Computed values

When a hydrogen–oxygen defect pair (H_i–O_i) in alpha-aluminum(III) oxide [R-3c] (charge +1, atom: O with 1 H at 1.05 Å, 4 Al at 1.91 to 2.29 Å and 1 O at 2.39 Å, 1.1 Å from the defect) is calculated with HSE06 ΔSCF on r²SCAN geometries (remark: such values missed their lab check), the binding-energy shift of the O 1s photoemission peak from its position in the defect-free material is 1.91 eV. When an O atom (bonded to 3 Zn at 1.91 to 2.07 Å and 1 Ga at 1.94 Å; 2.8 Å into the amorphous InGaZn4O7 from the interface) in a stack of a-HfO2 on a-InGaZn4O7 is calculated with HSE06 ΔSCF (remark: atoms' shifts narrowly missed their lab check; one small model of the interface), the ΔBE(O 1s) vs. the amorphous InGaZn4O7 interior mean is -0.21 eV. When an O atom (in Cl2H2MoNO; bonded to Mo) of the adsorbed product of the step O-MoOCl3* + NH3 → O-MoOCl2(NH2)* + HCl (earlier: MoOCl4 binds at O-H and loses Cl as HCl) on α-cristobalite SiO2(101) with 4.9 Q³ silanols/nm² (coverage 0.61 × 10¹⁴ cm⁻²) is calculated with HSE06 ΔSCF on r²SCAN+rVV10 geometries (remark: not checked against measurements; the product may have lower forms), the O 1s BE shift (reference: O attached to Mo in MoOCl4 vapor) is -1.04 eV. When an O atom (neighbours In at 2.08 Å (which has 4 O), In at 2.09 Å (5 O), In at 2.63 Å (6 O); 3.28 Å from the defect) at an O vacancy (charge 0; the missing O was bonded to 3 In and 1 Ga; nearest metals In at 1.9 Å, In at 2.2 Å, In at 2.5 Å, Ga at 3.1 Å and Ga at 3.5 Å) in non-crystalline In-Ga oxide of metal composition In:Ga = 3:1 is calculated with r²SCAN ΔSCF (remark: not checked against measurements; a learned potential made the glass; it may ionize in a larger cell; includes a lasting rearrangement of the glass), the EB(O 1s) − ⟨EB(O 1s, defect-free film)⟩ is -1.50 eV. We ran r²SCAN ΔSCF on a carbon–oxygen defect pair (C_B–O_N) in c-boron nitride (charge 0, atom: O with 3 B at 1.51 Å, part of the defect) (remark: such values missed their lab check) and found that its ΔEB(O 1s) relative to O_N (q = +1) is -2.12 eV, its initial-state term of ΔEB(O 1s) (reference: O on the N site, defect charge +1) is -2.58 eV and its final-state relaxation contribution to the O 1s BE shift (reference: O on the N sublattice at charge +1) is 0.46 eV. We ran PBEsol ΔSCF on HSE06 geometries on an O atom (bonded to 1 Si at 1.60 Å and 1 In at 2.07 Å with an angle of 131°; 5.4 Å from the defect's centre; 0.1 Å into the amorphous InGaZnO4 from the interface) at an O vacancy with added N (charge -1; 0.9 Å into the amorphous InGaZnO4 from the interface) in a stack of a-SiO2 on a-InGaZnO4 (remark: atoms' shifts narrowly missed their lab check; one small model of the interface) and found that its O 1s BE shift vs. the same atom without the defect is -0.23 eV, its initial-state term of ΔEB(O 1s) relative to the same atom in the defect-free model is -0.27 eV and its O 1s chemical shift due to final-state effects, relative to the same atom in the defect-free system is 0.04 eV. We ran HSE06 ΔSCF on an O atom (bonded to 2 Si at 1.60 Å with an angle of 128°; 6.1 Å into the amorphous SiO2 from the interface) in a stack of amorphous SiO2 film on a β-Ga2O3(010) substrate (remark: atoms' shifts narrowly missed their lab check; one small model of the interface; includes this model's interface dipole) and found that its O 1s core-electron binding energy (CEBE) minus its mean inside the β-Ga2O3 is 1.19 eV. When an O atom (neighbours In at 2.02 Å (which has 6 O), In at 2.15 Å (7 O), In at 2.16 Å (5 O), In at 2.30 Å (4 O); 3.28 Å from the defect) at an O vacancy holding one H (charge -1; as H on metal; the missing O was bonded to 3 In and 1 Ga; nearest metals In at 2.0 Å, Ga at 2.1 Å, In at 2.2 Å, In at 2.4 Å and Ga at 3.2 Å) in amorphous In-Ga oxide (In:Ga = 1:1) is calculated with r²SCAN ΔSCF (remark: not checked against measurements; a learned potential made the glass; it may ionize in a larger cell; metals trap two of the electrons, and in HSE06 such forms are almost never as stable as charge +1; without the cell's charged background, about 0.2 eV higher per unit of positive charge), the EB(O 1s) − ⟨EB(O 1s, defect-free film)⟩ is -0.74 eV. We ran HSE06 ΔSCF on r²SCAN geometries on an O atom (neighbours Zn at 2.03 Å (which has 5 O), In at 2.04 Å (4 O), Zn at 2.04 Å (4 O), Zn at 2.15 Å (4 O); 2.38 Å from the defect) at an O vacancy holding one H (charge +1; as H on metal; the missing O was bonded to 1 In, 1 Ga and 1 Zn; nearest metals Ga at 1.8 Å, Zn at 2.1 Å, In at 2.4 Å, Zn at 3.0 Å and Ga at 3.5 Å) in amorphous InGaZnO4 (remark: not checked against measurements; a learned potential made the glass; includes a lasting rearrangement of the glass; without the cell's charged background, about 0.2 eV higher per unit of positive charge) and found that its EB(O 1s) − ⟨EB(O 1s, defect-free film)⟩ is 0.17 eV. When an O atom (neighbours Ga at 1.84 Å (which has 4 O), Ga at 1.88 Å (4 O), In at 2.14 Å (6 O)) in a-In–Ga–Zn–O with cation ratio In:Ga:Zn = 2:2:1 (undefected host, quenched structure no. 8) is calculated with LAK ΔSCF on r²SCAN geometries (remark: not checked against measurements; a learned potential made the glass), the EB(O 1s) − ⟨EB(O 1s, defect-free film)⟩ is 0.88 eV. We ran PBEsol ΔSCF on HSE06 geometries on an O atom (bonded to 2 Si at 1.63 Å with an angle of 135°; 4.8 Å from the defect's centre; 4.0 Å into the amorphous SiO2 from the interface) at an O vacancy (charge 0; 3.5 Å into the amorphous SiO2 from the interface) in a stack of monoclinic-phase (001) HfO2 on top of a-SiO2 (remark: atoms' shifts narrowly missed their lab check; one small model of the interface) and found that its O 1s BE shift vs. the same atom without the defect is -0.06 eV, its initial-state term of ΔEB(O 1s) relative to the same atom in the defect-free model is -0.06 eV and its O 1s chemical shift due to final-state effects, relative to the same atom in the defect-free system is 0.00 eV. When the O atom (of those within 4 Å) whose 1s level changes most at an O vacancy (charge +2) in a-In–Ga–Zn–O with cation ratio In:Ga:Zn = 1:3:2 is calculated with HSE06 ΔSCF on r²SCAN geometries (remark: not checked against measurements; a learned potential made the glass; without the cell's charged background, about 0.2 eV higher per unit of positive charge; some sites include a lasting rearrangement of the glass), the O 1s ⟨ΔEb⟩ over the 3 sites with bonds to 1 In, 2 Ga and 1 Zn (zero at the mean O binding energy of the film without defects) is 0.82 eV.